Within r²SCAN molecular dynamics, a recoiling Sb atom in Sb2Te3 (tetradymite structure, bonded to 6 Te, 140-atom cell at 0 K, at r2SCAN+rVV10's lattice, kicked along [-0.84 1 -0.16 -0.28], 14° from pointing at a bonded neighbour, on a line that passes 0.8 Å from the Te atom 3.1 Å ahead, one trajectory after a recoil of 10.9 eV) is found to have a kinetic energy of the primary knock-on atom at 7.9 fs of 10.69 eV, a kinetic energy of the primary knock-on atom at 10.64 fs of 10.49 eV, a kinetic energy of the primary knock-on atom at 16.19 fs of 9.80 eV, a kinetic energy of the primary knock-on atom at 25.08 fs of 7.29 eV, a kinetic energy of the primary knock-on atom at 36.42 fs of 2.61 eV and a kinetic energy of the primary knock-on atom at 53.99 fs of 0.99 eV.
Within r²SCAN molecular dynamics, the Se primary knock-on atom (PKA) in WSe2 (2H stacking, 3 W nearest neighbours, 0 K, 168-atom cell with r2SCAN+rVV10 lattice parameters, initial velocity roughly 3° from [11-20], at 47° to a bond, line of flight passing 0.2 Å from the Se atom 3.3 Å ahead, individual trajectory for a 29.7 eV recoil) is found to have a kinetic energy of the primary knock-on atom at 60.79 fs of 3.36 eV, a kinetic energy of the primary knock-on atom at 91.85 fs of 0.29 eV, a kinetic energy of the primary knock-on atom at 141.93 fs of 0.98 eV, a kinetic energy of the primary knock-on atom at 206.41 fs of 2.57 eV, a kinetic energy of the primary knock-on atom at 308.83 fs of 0.01 eV and a kinetic energy of the primary knock-on atom at 465.91 fs of 0.41 eV.